crystal & space group & system & functional & remark & isotropic part of the ¹⁷O hyperfine tensor [MHz] & anisotropic part b of the ¹⁷O hyperfine interaction (A∥ = a$_{iso}$ + 2b) [MHz] & e²qQ/h for ¹⁷O [MHz] & quadrupolar asymmetry parameter η$_{Q}$ & local spin population from Voronoi analysis [electrons] & s-orbital spin population in the atom's PAW sphere [electrons] \\
\hline
alpha-quartz silica & P3$_{2}$21 & complex formed by Ga substituting for Si and Ge substituting for Si, charge 0, spin 1/2, about C1 symmetry, nucleus: O with 1 Si at 1.60 Å and 1 Ga at 1.78 Å, 2.75 Å from the atom with the most spin & HSE06 & HSE06, which gave the structure, may spread the hole too far & -10.3 & -9.48 & -4.76 & 0.26 & 0.052 & 0.002 \\